Simulation summary

Measurements on BN (cubic, F-43m) find an electron affinity of -0.3 eV. According to r²SCAN, the (213̄0) face of w-BN (outermost layer BN, subsurface BN, from the bulk band edges) has an electron affinity of 0.90 eV.

According to HSE, O incorporated on the P sublattice in Ca₃InP₃ (space group Pnma, No. 62) (on the 4c site with fractional coordinates (0.1, 0.25, 0.89)) has a transition level above valence band (+1/-1) of 0.70 eV and a transition level below conduction band (+1/-1) of 0.98 eV.

At the HSE level, the (1 1 0) face of chalcopyrite ZnSiAs₂ (space group I4̄2d, No. 122) (outermost layer ZnSiAs₂, subsurface ZnSiAs₂, from the bulk band edges) shows an ionization potential of 5.40 eV.

According to r²SCAN, the (0 0 1) face of AgPtTeO₆ (space group C2/c, No. 15) (outermost layer half a layer of Ag, subsurface 3 O) has a surface energy of 0.53 J/m².